Calculated properties

r2SCAN gives Ta5WSn2 in P-4m2 a ΔH_f of 0.0 eV/atom.

rev-vdW-DF2 predicts that MoSe4Te2W2 in Cm has a ΔH_f of -0.4 eV/atom.

HSE06 predicts that AsScSe in Pnma has a ΔH_f of -1.4 eV/atom.

r2SCAN predicts that Co4FeMn5 in P4/mmm (remark: doubtful) has a ΔH_f of -0.1 eV/atom.

PBEsol predicts that IrLa2Pd in P4/mmm has a ΔH_f of -0.6 eV/atom.

AM05 gives Al2Ca2ScSe6 in C2 (remark: doubtful: it includes the strain energy of another functional's geometry) a ΔH_f of -1.3 eV/atom.

MS-PBEl gives a two-dimensional crystal of Hf2Se5SnTe in Cm (1-layer-thick film) (remark: doubtful: it includes the strain energy of another functional's geometry) a ΔH_f of -0.9 eV/atom.

r2SCAN+D3(BJ) predicts that BaIrO6Sb in P312 (remark: doubtful: it includes the strain energy of another functional's geometry) has a ΔH_f of -1.7 eV/atom.

BEEF-vdW gives 6H-BaFeO3 in P6_3/mmc (remark: doubtful: it includes the strain energy of another functional's geometry) a ΔH_f of -2.0 eV/atom.

MS-B86bl gives Pd4Si in P4/nbm (remark: doubtful: it includes the strain energy of another functional's geometry) a ΔH_f of -0.5 eV/atom.

r2SCAN gives Zn3Zr2 in P4/mbm a ΔH_f of -0.3 eV/atom.

LAK gives Ag3LaMg3Y2 in Amm2 (remark: doubtful: it includes the strain energy of another functional's geometry) a ΔH_f of -0.2 eV/atom.

HSE06 predicts that MgBePb2P4 in I-4 has a ΔH_f of -0.1 eV/atom.

r2SCAN predicts that Al3Ga3N7Sc in Cm has a ΔH_f of -1.2 eV/atom.

r2SCAN predicts that BiPSr2Zn in P2_1/m has a ΔH_f of -1.0 eV/atom.

r2SCAN gives Co6Ti7 in R-3m a ΔH_f of -0.2 eV/atom.